Simulation summary

Ga1 Lu2 N6 Sc3 (space group Pm, no. 6) by HSE06 -> ⟨d<sub>NN</sub>⟩ (Lu site, 6-fold coordination) 2.327 Å
Cu2 In1 Lu1 Te4 (space group P2/m, no. 10) by r²SCAN -> ⟨d<sub>NN</sub>⟩ (Lu site, 6-fold coordination) 3.039 Å
Ca2 Lu1 O6 Ru1 (space group C2/m, no. 12) by HSE06 -> ⟨d<sub>NN</sub>⟩ (Lu site, 6-fold coordination) 2.185 Å
Hf1 Lu5 N6 (space group C2/m, no. 12) by r²SCAN -> ⟨d<sub>NN</sub>⟩ (Lu site, 6-fold coordination) 2.364 Å
In1 Lu1 Sr2 Te4 (space group P2/m, no. 10) by r²SCAN -> ⟨d<sub>NN</sub>⟩ (Lu site, 6-fold coordination) 3.109 Å
Ca2 Lu3 O8 Sc1 (space group Cm, no. 8) by HSE06 -> ⟨d<sub>NN</sub>⟩ (Lu site, 6-fold coordination) 2.236 Å